Computed values

[rev-vdW-DF2] RuF5 on the (0001) surface of ruthenium precovered with 15.7 zinc atoms per nm², surface cell area 1.02 nm² (remark: an adsorbed state may be short-lived; it may split as it lands): minimum adsorbate–surface Ru–Zn distance = 2.40 Å, minimum adsorbate–surface F–Zn distance = 2.08 Å, longest Ru-F bond length in the adsorbate = 2.22 Å